Calculated properties

formula	symmetry	case	theory	remark	result
wurtzite-phase AlN(0001) layer between two platinum (111) contacts held at the same potential	-	8 cation planes thick, fcc Pt strained to fit the film, single domain, with 1/3 F added for each outermost cation at its top interface, polarized away from the top interface	r²SCAN+rVV10	not checked against measurements; an interface reacted	out-of-plane polarization change ΔP_z from the layered hexagonal phase to the film-center structure at zero field 136.4 μC cm⁻²; dielectric displacement at the film centre 137.5 μC cm⁻²; perpendicular strain ε_⊥ at the centre of the film, measured from bulk with the same in-plane lattice 0.1 %
Si	Fd-3m, cubic	ordered alloy with selenium at a site fraction x = 1/16 on the silicon sublattice, modeled as electrically neutral Si₁₅Se in a R3m cell	RPBE	a metastable form, as the cell has a lower one with no load	average lattice constant a (per host unit cell) 5.519 angstrom; average lattice angle α of the host cell 89.42 deg; average angle β of the host's unit cell 89.42 deg; mean host-cell angle γ 89.42 deg
polar Pca2_1 Hf₀.₅Zr₀.₅O₂(001) slab between the O faces of two RuO₂(100) electrodes shorted together	-	8 cation planes thick, ordered alloy, rutile RuO2 strained to fit the film, abrupt single-domain model, polarization counted from cubic fluorite, with 1/2 O removed and 1/2 F added for each outermost cation at its top interface, polarized away from the top interface, planes counted from the interface that the polarization points away from	r²SCAN+rVV10	not checked against measurements	cation ⟨q_Bader⟩ in cation layer 7 2.66 e; cation ⟨q_Bader⟩ in cation layer 8 2.62 e
amorphous Ta₃N₅ network	-	reaction Ta-N + H2 → Ta-H + H-N of one molecule with one Ta-N bond, one Ta–N bond (2.2 Å, chosen for a low saddle-point energy), Ta under attack 6-fold coordinated by N, leaving N 4-fold by Ta at 96°, 98° and 160° to the bond	rev-vdW-DF2 on r²SCAN+rVV10 geometries	not checked against measurements; a learned potential made the glass; the search is unsure in glasses with a metal	energy of the unreacted molecule adjacent to the bond vs. the isolated molecule and guest-free glass 0.57 eV
V-substituted 3C-SiC (F-43m) at a doping level of 1.5×10²¹ atoms/cm³ (3.12% of C lattice positions)	-	neutral impurities periodically arranged on sites of 3m symmetry, undoped crystal's r2SCAN cell dimensions, no spin-orbit interaction	TASK on r²SCAN geometries	not checked against measurements	v_doped/v_undoped (conduction band velocity, supercell folding corrected, at the filling level for one electron per dopant) 0.79; Bloch character of the unfolded conduction band at the filling level for one electron per dopant atom 60 %; V character of the conduction band at the Fermi level corresponding to one electron per dopant 21 %; contribution of the replaced host atom to the conduction band before doping, at the Fermi level for one electron per dopant 0.9 %
α-cristobalite SiO₂(101) slab with single (Q3) silanols at a coverage of 4.9 nm⁻²	-	Ru atom (in HORu; bonded to O, and to 2 O of the surface) of the adsorbed product of the step O-Ru(EtCp)* + H2O + H2O → O-Ru(OH)* + EtCpH + H2O (earlier: Ru(EtCp)(dmpd) binds at O-H and loses dmpd as Hdmpd; dmpd = 2,4-dimethylpentadienyl), at a coverage of 0.61/nm²	r²SCAN on r²SCAN+rVV10 geometries	the product may have lower forms	ground-state Bader charge of Ru 1.15 e; Ru local magnetic moment (spin part, ground state) 3.28 μB
reactant-side complex (gas-phase silylation, InF₃ + SiHCl₃ → In(SiCl₃)F₂ + HF)	-	singlet state	r²SCAN-D4//ωB97X-D3(BJ)	not checked against measurements	ΔH(298 K) relative to separated reactants -49.3 kJ mol⁻¹
Ge-Ge bond cleavage by F⁻ in the germanium cluster model Ge(GeH₃)(OH)₂-GeH₃ in water	-	extra explicit waters: 2, etchant: 1 M, mechanism: associative	ωB97M-V/SMD//B3LYP-D4	this method missed its lab check	product-complex free energy at 25 °C, referenced to the free reactants 2.9 kJ mol⁻¹
TaN	P-62m	Cd migration by the vacancy mechanism, on Ta's site, paired with a vacancy of Ta, rich limits set by the pure elements or spontaneous vacancies, ignoring other compounds	PBEsol on r²SCAN geometries	the same calculation in r2SCAN missed its lab check; may not be converged with the cell's size; diffusion in real samples may be far faster	diffusion activation energy at the equilibrium vacancy concentration under Ta-rich conditions 7.68 eV; diffusion activation energy at the equilibrium vacancy concentration under N-rich conditions 4.99 eV
diamond-cubic Ge	Fd-3m	Ga on Ge's site next to N on Ge's site, at the measured lattice, charge -1, spin 1/2, about C3v symmetry, nucleus: Ge with 4 Ge at 2.44 to 2.50 Å, 2.5 Å from the atom with the most spin, mean of 6 alike	PBEsol on HSE06 geometries	the cell is far too small for this state; sensitive to the k-mesh; rough, as it's sensitive to the k-mesh; the isotropic part lacks core polarization	isotropic ⁷³Ge hyperfine constant -11.7 MHz; anisotropic ⁷³Ge hyperfine coupling constant b (A∥ = a + 2b) -0.47 MHz
bare CoSi₂(111) slab whose topmost trilayer is Si–Co–Si	-	C atom (bonded to 3 H and N; one of 2 alike) of intact adsorbed SiH3(NMe2), at a coverage of 0.91/nm²	r²SCAN ΔSCF on r²SCAN+rVV10 geometries	not checked against measurements; at best metastable, as a reacted form is lower	core-level C 1s binding-energy shift (relative to C bonded to 3 H and N in gaseous SiH3(NMe2), after adding the adsorbate-free surface's work function) -0.48 eV; initial-state part of the C 1s shift (relative to C bonded to 3 H and N in gaseous SiH3(NMe2), after adding the adsorbate-free surface's work function) 1.77 eV; final-state (screening) part of the C 1s shift (relative to C bonded to 3 H and N in gaseous SiH3(NMe2), after adding the adsorbate-free surface's work function) -2.25 eV
CSi	P6₃mc, hexagonal	tungsten on the silicon sublattice at the Si core of a basal 90° Shockley partial, 4H polytype, Burgers vector 1/3⟨1-100⟩, line along ⟨11-20⟩, glide plane (0001), core structure: glide set, with the single-period reconstruction, one defect per 12.3 Å of line	DFT (r2SCAN)	-	distance between tungsten and its closest atom in the bulk, charge +1 1.98 angstrom; Löwdin atomic charge on W in the bulk (q = +1) 1.18 e; m_Hirshfeld(W) in the bulk, q = +1 0.67 μB
IrO₂	P4₂/mnm, tetragonal	vacancy-mediated Ga diffusion, Ir-site species + V_Ir pair, chemical-potential range cut off by elemental precipitation or spontaneous vacancies, stability against other compounds not imposed	RPBE on r²SCAN geometries	the same calculation in r2SCAN missed its lab check; diffusion in real samples may be far faster	diffusion activation energy at the equilibrium vacancy concentration under Ir-rich conditions 6.35 eV; diffusion activation energy at the equilibrium vacancy concentration under O-rich conditions 4.53 eV
amorphous oxide of In and Zn in the atomic ratio 2:1	-	In atom (with a share of the trapped electrons; neighbours O at 2.12, 2.15, 2.28 and 2.56 Å; nearest metal In at 2.97 Å; 4.5 Å from the defect) at interstitial H (charge -1; as a hydroxyl; nearest metals Zn at 2.5 Å, Zn at 2.6 Å, In at 2.7 Å, In at 2.8 Å and In at 2.9 Å)	HSE06 on r²SCAN geometries	such values missed their lab check, which had only other elements; a learned potential made the glass; metals trap two of the electrons, and in HSE06 such forms are almost never as stable as charge +1; includes a lasting rearrangement of the glass	C_Q(¹¹⁵In) 203 MHz; EFG asymmetry parameter η 0.27
amorphous oxide of In and Zn in the atomic ratio 1:2	-	In atom (bonded to 5 O at 2.10 to 2.20 Å), pristine structure from quench run 6	HSE06 on r²SCAN geometries	such values missed their lab check, which had only other elements; a learned potential made the glass; the sign means little, as η is near 1	C_Q(¹¹⁵In) 103 MHz
amorphous In-Ga oxide (In:Ga = 2:1)	-	In atom (bonded to 5 O; to 6 O without the defect; 2.60 Å from the defect) at an O vacancy (charge 0; the missing O was bonded to 4 In; nearest metals In at 1.6 Å, In at 2.2 Å, In at 2.2 Å, In at 2.6 Å and In at 3.6 Å)	DFT (r2SCAN)	not checked against measurements; a learned potential made the glass; with the core hole its sign may differ	In 1s BE shift (initial state only) vs. mean In BE of the defect-free film 0.54 eV; ΔE_B(In 1s, initial state) with respect to the same site in the defect-free cell 0.21 eV
monoclinic HfO₂	-	C–Ta complex (CO–TaHf), charge +2, spin 1/2, on the O site with 3 Hf at a mean 2.08 Å, about C1 symmetry, nucleus: Hf with 7 O at 2.04 to 2.30 Å, 3.07 Å from the atom with the most spin	PBEsol on HSE06 geometries	-	Voronoi atomic spin population ρ 0.008 electrons
amorphous multicomponent oxide with In, Ga and Zn cations in a mole ratio of 1:1:2	-	H atom (neighbours Zn at 1.73 Å (which has 3 O), In at 1.97 Å (5 O); nearest O at 2.64 and 2.91 Å) at interstitial H (charge -1; as H on metal; nearest metals Zn at 1.7 Å, In at 2.0 Å, In at 2.8 Å, Zn at 3.1 Å and Ga at 3.4 Å)	LAK on r²SCAN geometries	such values missed their lab check, which had only other elements; a learned potential made the glass; usually not the lowest form at this charge	nuclear quadrupole coupling constant C_Q of ²H 0.062 MHz; EFG asymmetry parameter η 0.19
amorphous multicomponent oxide with In, Ga and Zn cations in a mole ratio of 1:2:1	-	O atom (neighbours Ga at 1.75 Å (which has 3 O), Zn at 1.98 Å (4 O), In at 2.25 Å (6 O); 3.41 Å from the defect) at an O vacancy (charge +2; the missing O was bonded to 2 In and 1 Ga; nearest metals Ga at 2.4 Å, In at 2.4 Å, In at 2.4 Å, Zn at 3.0 Å and In at 3.6 Å), 1 eV broadening applied, energy calibrant: measured ZnO peak	r²SCAN with half a core hole	such values missed their lab check; a learned potential made the glass	X-ray absorption onset E_onset at the O K edge (0.25 Mb criterion) 530.58 eV; O K-edge XAS centroid (528–548 eV) 538.40 eV; O K-edge XAS peak position (1st of 4 peaks) 534.7 eV; O K-edge XAS peak position (peak 2 of 4) 537.8 eV; energy position of peak 3 of 4 in the O K-edge absorption spectrum 539.7 eV; 4th peak energy in O K-XANES (of 4 peaks) 543.4 eV
gaseous HfCp2(OMe)2	-	name: bis(cyclopentadienyl)dimethoxohafnium	G0W0@ωB97X-D3(BJ)//ωB97X-D3(BJ)	not checked against measurements	ionization energy of occupied level 7, counted from the highest, degenerate levels grouped 13.1 eV; ionization energy of occupied level 8, counted from the highest, degenerate levels grouped 13.6 eV; ionization energy of occupied level 9, counted from the highest, degenerate levels grouped 13.7 eV; ionization energy of occupied level 10, counted from the highest, degenerate levels grouped 14.4 eV; ionization energy of occupied level 11, counted from the highest, degenerate levels grouped 14.6 eV; ionization energy of occupied level 12, counted from the highest, degenerate levels grouped 14.9 eV
cubic O₃Y₂	-	Zr–H complex (Zr(Y)–Hᵢ), charge 0, C1 symmetry, local vibrational mode: the 2nd highest of 3	DFT (r2SCAN)	-	H→D isotope shift of the defect's harmonic vibrational frequency -311.3 cm^-1; H/D wavenumber ratio in the harmonic approximation on deuteration of the defect 1.390
free-standing fluorite-type CeO₂ (Fm-3m) nanosheet with (111) faces and 5 cation layers	-	3 HF(ads) per side per cell, cell area 51 Å²	r²SCAN+rVV10	not checked against measurements; sensitive to the arrangement of H	absolute vacuum-level difference between the two surfaces 0.00 eV; ionisation energy change ΔIE from the bare film (bulk band-edge reference, two-face average) 1.28 eV
zinc-blende InP	F-43m	Li on In's site, charge -2, Td symmetry, local vibrational mode: the highest of 3, 3-fold degenerate	HSE06 at r²SCAN's lattice	-	ω_harm (64-site cell, 1 k-point) 417 cm^-1
unsupported (001) nanosheet comprising 6 cationic layers of m-ZrO₂ (P21/c)	-	unpassivated slab, 2×1 in-plane supercell, 1 Al in place of Zr and 1 H interstitial per 54 Å², dopants in the second cation plane	r²SCAN+rVV10	not checked against measurements; the k-mesh can miss a band edge	E_vac − E_VBM at the surface closest to the dopants 8.00 eV; ionisation potential of the surface furthest from the dopants 8.11 eV; electron affinity E_ea of the film face nearer the dopant atoms 3.67 eV; depth of the conduction band minimum below the vacuum level of the far face 3.79 eV; computed E_g (counting any surface states) 4.3 eV